Formula; System; Theory; Remark; Mo 3d5/2 binding energy (referenced to the Fermi level, calibrated to one measured line) [eV]; XPS chemical shift of Mo 3d5/2 from the substrate component [eV]
clean (110) surface of molybdenum; "surface Mo atom (bonded to 10 Mo, and to Cl and Mo of the adsorbate; level with the adsorbate-free surface's top heavy atom; one of 2 alike) beside intact adsorbed MoCl5, coverage 0.89 per nm²"; PBEsol ΔSCF on r²SCAN+rVV10 geometries; "its lab check passed, but had no case like this; may be in another magnetic state; at best metastable, as a reacted form is lower"; 227.64; -0.26